Calculated properties

gaseous AsFBr, name: bromofluoroarsenic by binary-encounter-Bethe (BEB) theory on G0W0 levels//ωB97X-D3(BJ) (remark: this method missed its lab check) => maximum total electron-impact ionization cross section 8.85 Å²
Janus MoSSe homobilayer with atomic sequence Se-Mo-S-S-Mo-Se and stacking sequence AbA BcB from bottom to top, at +4% biaxial strain, sites lettered from the bottom, anions in capitals by HSE06 on r2SCAN+rVV10 geometries (remark: not checked against measurements) => computed E_gap 0.59 eV